DFT results

crystal	system	theory	TS bond length of the new Sb-Al bond [Å]	TS bond length of the new H-As bond [Å]	saddle-point distance R(Sb···H) of the bond broken in the reaction [Å]	imaginary wavenumber of the transition state (lower limit) [cm^-1]
bare AlAs(110)	reaction SbH3(g) → SbH2* + H* (dissociative adsorption; SbH2 goes to the Al atom and H to the As atom) at two bonded surface atoms (bare Al and bare As), 1.36 nm² surface cell	r2SCAN+rVV10	2.79	1.80	2.29	399